When CsSr₂PuCl₈ [#47] is calculated with r2SCAN+rVV10, the sizes of spin moments (with spin-orbit coupling, Pu) is 4.61 μB and the net spin moment (with spin-orbit coupling) is 4.85 μB per formula unit.

When Ba2MnNpS6 [C2/m] is calculated with r2SCAN, the sizes of spin moments (with spin-orbit coupling, Mn) is 3.88 μB, the sizes of spin moments (with spin-orbit coupling, Np) is 2.01 μB and the net spin moment (with spin-orbit coupling) is 5.90 μB per formula unit.

When UNb₂O₆ [#12] is calculated with r2SCAN+U, the sizes of spin moments (with spin-orbit coupling, U) is 1.59 μB.

When Hf₂Fe₂In [#65] is calculated with r2SCAN, the sizes of spin moments (with spin-orbit coupling, Hf) is 0.23 μB, the sizes of spin moments (with spin-orbit coupling, Fe) is 2.13 μB and the net spin moment (with spin-orbit coupling) is 3.28 μB per formula unit.

We ran r2SCAN on Rb₃PuV₂O₈ [#164] and found that its sizes of spin moments (with spin-orbit coupling, Pu) is 4.12 μB and its net spin moment (with spin-orbit coupling) is 4.85 μB per formula unit.

When ZnMnTe₂ [#160] is calculated with r2SCAN+rVV10, the sizes of spin moments (with spin-orbit coupling, Mn) is 4.31 μB.

When Cs₂ScPuBr₆ [#225] is calculated with r2SCAN+rVV10, the sizes of spin moments (with spin-orbit coupling, Sc) is 0.66 μB, the sizes of spin moments (with spin-orbit coupling, Pu) is 5.25 μB and the net spin moment (with spin-orbit coupling) is 6.86 μB per formula unit.

When C₈H₂₄MnN₂Se₁₀Sn₄ [#82] is calculated with r2SCAN+rVV10, the sizes of spin moments (with spin-orbit coupling, Mn) is 4.27 μB.

When AuP₂O₆ [#15] is calculated with r2SCAN, the sizes of spin moments (with spin-orbit coupling, Au) is 0.55 μB.

We ran r2SCAN on BaAgW2O8 [P-1] and found that its sizes of spin moments (with spin-orbit coupling, Ag) is 0.38 μB.

When CsCrPuS₃ [#63] is calculated with r2SCAN+rVV10, the sizes of spin moments (with spin-orbit coupling, Cr) is 3.32 μB, the sizes of spin moments (with spin-orbit coupling, Pu) is 4.46 μB and the net spin moment (with spin-orbit coupling) is 8.85 μB per formula unit.

We ran r2SCAN+rVV10 on Ba4Np3S10 [I4/mmm] and found that its sizes of spin moments (with spin-orbit coupling, Np) is 2.68 μB.